When hcp Rb in P63/mmc is calculated with DFT (r2SCAN), the DOS near E_F (about ±0.2 eV) is 0.828 states/eV per atom, the average band velocity magnitude at E_F is 7.983 10⁵ m/s and the ΔE vs. BCC is 4.06 meV atom⁻¹.
When AgCuHgGeSe4 in I-4 is calculated with DFT (PBEsol) (remark: without LO-TO splitting), the highest optical phonon frequency at Γ is 256 cm-1.